formula & space group & system & functional & remark & result \\
\hline
reaction cod* → cyclo[CH2CH2CHCHCH2CHCHCH]* + H* on Rh(100) & - & cod: 1,5-cyclooctadiene & harmonic transition-state theory on r2SCAN+rVV10//rev-vdW-DF2 & the same calculation in rev-vdW-DF2 missed its lab check on barriers & log10 k_f(200 °C) in s⁻¹ 12.7; log10 k_f(300 °C) in s⁻¹ 12.7; log10 k_f(400 °C) in s⁻¹ 12.7; log10 of the reverse rate constant in s⁻¹ at 300 °C, per site at unit coverages 6.1; log10 of the reactive sticking probability at 300 °C 0.0 \\
amorphous indium gallium zinc oxide with an atomic ratio of In:Ga:Zn = 1:4:1 & - & O atom (bonded to 1 In and 2 Ga; 2.53 Å from the defect) at an O vacancy holding two H (charge 0; as two H on metals; the missing O was bonded to 1 In, 1 Ga and 2 Zn; nearest metals Zn at 1.9 Å, Zn at 2.0 Å, In at 2.2 Å, Ga at 2.3 Å and Ga at 3.6 Å) & r2SCAN & such values missed their lab check; a learned potential made the glass; includes a lasting rearrangement of the glass & oxygen-17 quadrupolar coupling C_Q 4.81 MHz; η (EFG) 0.19 \\
amorphous indium gallium zinc oxide with an atomic ratio of In:Ga:Zn = 2:3:1 & - & Ga atom (bonded to 5 O; 3.75 Å from the defect) at an O vacancy holding two H (charge 0; as two H on metals; the missing O was bonded to 1 In and 2 Ga; nearest metals Ga at 1.8 Å, In at 2.2 Å, Ga at 2.4 Å, Ga at 3.4 Å and Ga at 3.8 Å) & r2SCAN & such values missed their lab check; a learned potential made the glass & ⁷¹Ga NMR quadrupolar coupling parameter C_Q -10.4 MHz; η (EFG) 0.23 \\
TiO2 (anatase) with mixed substitutional and interstitial Zn doping (1 in place of Ti and 1 interstitial per 16 f.u.) & - & energetically preferred among the configurations studied, mechanically free, space group No. 25 (Pmm2) & r2SCAN+rVV10 & not checked against measurements & shortest lattice parameter 3.797 angstrom; intermediate unit-cell length 3.828 angstrom; lattice constant along the longest crystallographic axis 9.505 angstrom; volume per formula unit 34.54 Å^3; largest deviation of an atom from its ideal position 0.38 angstrom \\
bare Ru(0001) & - & band of the C-H stretch of CH bonded to two C and two Ru (one mode per cell) at the reacting site after the step RuCp2 → Ru(C5H5)* + C5H5*, 1.0 nm² cell & rev-vdW-DF2 & the product may have lower forms & d_avg of the bonds involved in the stretching mode 1.095 angstrom \\
W_3 cluster on the clean IrO2(110) surface & - & most stable 3D or vertical isomer & r2SCAN+rVV10 & may include a change of the surface itself; the thin slab distorts & d_min(W-W) in the cluster 2.43 angstrom; shortest adsorbate–O(surface) distance 2.03 angstrom; Bader charge transfer from the cluster to the support (positive when the cluster loses electrons) 2.99 e; net spin magnetisation of the cluster by Hirshfeld partitioning 1.7 μB; energy to detach the cluster from the support with its shape held frozen (positive if bound) 13.24 eV \\
CH3 adsorbed on Mo(110) with an Cl precoverage of 8.9 nm⁻² & - & A = 1.12 nm² & rev-vdW-DF2 & the layer rearranges into a higher form than its reference, and a lower one may exist & d_min(C–Mo), adsorbate C to surface Mo 2.29 angstrom; d_min(H–Mo), adsorbate H to surface Mo 2.09 angstrom; longest intra-adsorbate C-H bond length 1.14 angstrom \\
fcc Ir Σ3(112)[1-10] symmetrical tilt grain boundary with Nb solute & - & areal solute density 1/0.72 nm⁻² & r2SCAN & not checked against measurements & free-surface segregation energy, ΔE_seg^FS, relative to substitutional solute in bulk Ir, for the lowest-energy site on either fracture surface (negative = segregation favored) -0.22 eV \\
B1 magnesium monoxide & - & complex of a Na substitutional on Mg and a N substitutional on O, charge +1, spin 1/2, about Cs symmetry, nucleus: Mg with 5 O at 1.92 to 2.17 Å and 1 N at 1.96 Å, 1.96 Å from the atom with the most spin & DD-PBE0 on HSE06 geometries & this charge is never the stable one & e²qQ/h for ²⁵Mg 12.3 MHz; spin density integrated over the atom's Voronoi cell -0.004 electrons \\
monoclinic gallium sesquioxide & - & complex of a Si substitutional on Ga and a Li substitutional on Ga, charge 0, spin 1/2, on the Ga site with 4 O at a mean 1.84 Å and the Ga site with 4 O at a mean 1.84 Å, about C1 symmetry, nucleus: O with 2 Ga at 1.89 to 2.01 Å and 1 Li at 1.99 Å, with the most spin & PBEsol on HSE06 geometries & - & ¹⁷O Fermi contact term -29.0 MHz; ¹⁷O anisotropic hfi parameter (A∥ − a)/2 -91.4 MHz; eQV_zz/h at the ¹⁷O nucleus -7.17 MHz; spin density integrated over the atom's Voronoi cell 0.605 electrons \\
gas-phase abstraction Mo((CH3)3CN)2Cl2 + CH3 → Mo(CH3C(CH2)(CH3)N)((CH3)3CN)Cl2 + CH4 & - & - & ωB97X-D3(BJ) & - & C-H bond length in the second product (bond formed by the reaction) 1.10 angstrom; MBO of the newly formed C–H bond in product 2 1.00; Hirshfeld (stockholder) charge on the second product's C atom -0.17 e \\
wurtzite aluminium nitride & P6_3mc & C substitutional on Al, spin state with total moment 0 μB for defect charge +1 and 1 μB for defect charge 0 & HISS & such values missed their lab check & vertical defect-to-conduction-band transition energy, initial charge 0 3.79 eV; vertical transition energy for radiative hole capture, initial charge state 0 2.83 eV \\
TiSi2 (titanium disilicide) & Cmcm & vacancy-mediated migration of Ir, Ti-site substitution plus Ti vacancy, a < c < b cell convention & PBEsol on r2SCAN geometries & not checked against measurements & E_b(solute–vacancy), with E_b > 0 for attraction 0.25 eV \\
Al3Ir & P63/mmc & free-standing 1.16 nm thick (0001) film, 9 atomic layers, both faces Al-terminated and cut 1.32 Å above the next Al/Ir layer & RPBE on rescaled r2SCAN geometries & - & Fermi-level DOS per atom 0.237 states/(eV atom) \\
3.0×10²¹ cm⁻³ V-doped SiC (polytype 4H, P63mc, Si-site dopant fraction 6.25%) & - & periodic array of neutral dopants, site beside 4 C (quasi-cubic), at the undoped r2SCAN lattice, no spin-orbit coupling & HSE06 on r2SCAN geometries & not checked against measurements & calculated average energy of the lowest in-gap majority-spin V d state, referenced to the valence band maximum 1.51 eV; calculated bottom of the lowest majority-spin V d level in the gap (above the valence band edge) 1.45 eV; calculated top of the lowest majority-spin V d level in the gap above the valence band edge 1.63 eV; occupation of the lowest majority-spin V d level in the band gap 90 %; share on V of the lowest majority-spin V d level in the gap 82 % \\
Sn(NMe2)4 adsorbed on hydroxylated wurtzite ZnO(0001), with 5.6 bridging OH per nm² & - & coverage 0.92 × 10¹⁴ cm⁻², molecular state & HSE06-D3//r2SCAN+rVV10 & not checked against measurements; the slab has an unscreened polarization field; a bond of the surface opens & adsorption energy (negative if bound) -2.76 eV \\